r2SCAN+rVV10 gives hexagonal W3MoTe6Se2 [P-6m2, #187] a vibrational free energy (50 K) of 29 meV/atom, a vibrational free energy (100 K) of 25 meV/atom, a vibrational free energy (200 K) of 4 meV/atom, a vibrational free energy (298 K) of -27 meV/atom, a vibrational free energy (600 K) of -166 meV/atom and a vibrational free energy (1000 K) of -409 meV/atom.

r2SCAN gives rhombohedral Mn3TiSe6 [R3, #146] a vibrational free energy (50 K) of 25 meV/atom, a vibrational free energy (100 K) of 21 meV/atom, a vibrational free energy (200 K) of -2 meV/atom, a vibrational free energy (298 K) of -35 meV/atom, a vibrational free energy (600 K) of -182 meV/atom and a vibrational free energy (1000 K) of -436 meV/atom.

r2SCAN gives orthorhombic LuBiO3 [Pnma, #62] a vibrational free energy (50 K) of 49 meV/atom, a vibrational free energy (100 K) of 46 meV/atom, a vibrational free energy (200 K) of 31 meV/atom, a vibrational free energy (298 K) of 8 meV/atom, a vibrational free energy (600 K) of -104 meV/atom and a vibrational free energy (1000 K) of -309 meV/atom.

r2SCAN gives AgRu(SO4)2 [C2/m] a vibrational free energy (50 K) of 88 meV/atom, a vibrational free energy (100 K) of 86 meV/atom, a vibrational free energy (200 K) of 76 meV/atom, a vibrational free energy (298 K) of 59 meV/atom, a vibrational free energy (600 K) of -24 meV/atom and a vibrational free energy (1000 K) of -185 meV/atom.

r2SCAN gives tetragonal Ag2BeGeS4 [I-4, #82] a vibrational free energy (50 K) of 42 meV/atom, a vibrational free energy (100 K) of 38 meV/atom, a vibrational free energy (200 K) of 20 meV/atom, a vibrational free energy (298 K) of -8 meV/atom, a vibrational free energy (600 K) of -133 meV/atom and a vibrational free energy (1000 K) of -356 meV/atom.

r2SCAN+U gives rhombohedral ZnNi3O7 [R-3, #148] a vibrational free energy (50 K) of 83 meV/atom, a vibrational free energy (100 K) of 82 meV/atom, a vibrational free energy (200 K) of 77 meV/atom, a vibrational free energy (298 K) of 66 meV/atom, a vibrational free energy (600 K) of -1 meV/atom and a vibrational free energy (1000 K) of -143 meV/atom.

r2SCAN+rVV10 gives rhombohedral Tb7MnI12 [R-3, #148] a vibrational free energy (50 K) of 15 meV/atom, a vibrational free energy (100 K) of 6 meV/atom, a vibrational free energy (200 K) of -27 meV/atom, a vibrational free energy (298 K) of -71 meV/atom, a vibrational free energy (600 K) of -253 meV/atom and a vibrational free energy (1000 K) of -555 meV/atom.

r2SCAN+U gives hexagonal Co3TeO8 [P6_3mc, #186] a vibrational free energy (50 K) of 83 meV/atom, a vibrational free energy (100 K) of 83 meV/atom, a vibrational free energy (200 K) of 78 meV/atom, a vibrational free energy (298 K) of 67 meV/atom, a vibrational free energy (600 K) of 3 meV/atom and a vibrational free energy (1000 K) of -137 meV/atom.

r2SCAN gives monoclinic Sr2CaWO6 a vibrational free energy (50 K) of 58 meV/atom, a vibrational free energy (100 K) of 56 meV/atom, a vibrational free energy (200 K) of 45 meV/atom, a vibrational free energy (298 K) of 25 meV/atom, a vibrational free energy (600 K) of -73 meV/atom and a vibrational free energy (1000 K) of -259 meV/atom.

r2SCAN+rVV10 gives YTe3 [Cmcm] a vibrational free energy (50 K) of 18 meV/atom, a vibrational free energy (100 K) of 12 meV/atom, a vibrational free energy (200 K) of -17 meV/atom, a vibrational free energy (298 K) of -57 meV/atom, a vibrational free energy (600 K) of -224 meV/atom and a vibrational free energy (1000 K) of -506 meV/atom.

r2SCAN+U gives monoclinic V2MoF8 [C2/m, #12] a vibrational free energy (50 K) of 53 meV/atom, a vibrational free energy (100 K) of 51 meV/atom, a vibrational free energy (200 K) of 40 meV/atom, a vibrational free energy (298 K) of 21 meV/atom, a vibrational free energy (600 K) of -78 meV/atom and a vibrational free energy (1000 K) of -266 meV/atom.

r2SCAN+U predicts that cubic NaTl2CrF6 [Fm-3m, #225] has a vibrational free energy (50 K) of 40 meV/atom, a vibrational free energy (100 K) of 35 meV/atom, a vibrational free energy (200 K) of 16 meV/atom, a vibrational free energy (298 K) of -14 meV/atom, a vibrational free energy (600 K) of -144 meV/atom and a vibrational free energy (1000 K) of -375 meV/atom.

r2SCAN+U predicts that trigonal NiPtGeO6 [P-31c, #163] has a vibrational free energy (50 K) of 73 meV/atom, a vibrational free energy (100 K) of 71 meV/atom, a vibrational free energy (200 K) of 64 meV/atom, a vibrational free energy (298 K) of 50 meV/atom, a vibrational free energy (600 K) of -27 meV/atom and a vibrational free energy (1000 K) of -185 meV/atom.

r2SCAN gives monoclinic AgScP2O7 [P2_1/c, #14] a vibrational free energy (50 K) of 88 meV/atom, a vibrational free energy (100 K) of 85 meV/atom, a vibrational free energy (200 K) of 75 meV/atom, a vibrational free energy (298 K) of 59 meV/atom, a vibrational free energy (600 K) of -24 meV/atom and a vibrational free energy (1000 K) of -186 meV/atom.

r2SCAN predicts that orthorhombic Ga2MoO4(SeO3)2 [Pnma, #62] has a vibrational free energy (50 K) of 72 meV/atom, a vibrational free energy (100 K) of 71 meV/atom, a vibrational free energy (200 K) of 62 meV/atom, a vibrational free energy (298 K) of 45 meV/atom, a vibrational free energy (600 K) of -39 meV/atom and a vibrational free energy (1000 K) of -206 meV/atom.

r2SCAN+rVV10 gives trigonal SrAu2Te2 [P-3m1, #164] a vibrational free energy (50 K) of 14 meV/atom, a vibrational free energy (100 K) of 4 meV/atom, a vibrational free energy (200 K) of -31 meV/atom, a vibrational free energy (298 K) of -78 meV/atom, a vibrational free energy (600 K) of -267 meV/atom and a vibrational free energy (1000 K) of -578 meV/atom.